DFT results

threefold-coordinated Si defect (bonded to three Si) to which H is added, near the interface of Al2O3 on (001)-oriented Si, bottom interface Si(001)/Al2O3, no. 2, 0.6 Å on the Si side by r2SCAN (remark: one site in one model; a lower structure may be missing; the same calculation in HSE06 missed its lab check) => binding energy (positive = bound) relative to interstitial H located 7.9 Å into the Si, with the Fermi level at the Si valence band maximum 2.24 eV, E_bind w.r.t. interstitial H lying 7.9 Å into the Si (mid-gap Fermi energy in Si, positive for exothermic binding) 2.62 eV, energy released on capture of an interstitial H atom from 7.9 Å inside the Si (EC − EF = 0 in Si) 2.33 eV